Formula  Space group  Case  Functional  Remark  Eg at the highest stress reached with r2SCAN [eV]
zirconium oxide ZrO2  Pca21, #29  polar orthorhombic, axes b < c < a, uniaxial tension along [001], other stresses relaxed  HSE06 on r²SCAN geometries  on a coarse k-mesh that may miss the band edges  5.13
AlAs  F-43m  in compression along [111], other stresses relaxed  HSE06 on r²SCAN geometries  past the first instability in r2SCAN; on a coarse k-mesh that may miss the band edges  0.00